Calculated properties

formula; symmetry; case; method; remark; result
orthorhombic La2Rh3Si5; Ibam; (010)-oriented surface, slab: large; r2SCAN meta-GGA; -; CO adsorption energy (r2SCAN) -1.218 eV
orthorhombic Cd2BeO3; Cmc21; -; G0W0 from r2SCAN, before the exciton; -; theoretical G0W0 band gap without excitonic effects 2.39 eV
tetragonal V6CrGa; I4/mmm; -; r2SCAN meta-GGA; the magnetic order is undecided; magnetic moment per atom 0.00 Bohr magnetons per atom
cubic YNi27Si26; Pm-3m; (210)-oriented surface, without spin polarization; r2SCAN meta-GGA; perhaps lowered by a distortion; γ_surf 0.54 J m⁻²
orthorhombic LiIrO3; Cmcm; without spin polarization; r2SCAN meta-GGA; -; formation energy per atom -1.19 eV per atom
Co2Cu3; R-3m; -; r2SCAN meta-GGA; -; average volume per atom 11.3 A^3/atom
rhombohedral Hf5Al2C3; R-3m; Br in an interstitial position; r2SCAN meta-GGA; -; change in the cell's net magnetic moment due to a single bromine interstitial 0.00 μB
cubic Ba4Hf3TiO12; Im-3m; -; r2SCAN+rVV10; -; formation energy per atom -3.66 eV per atom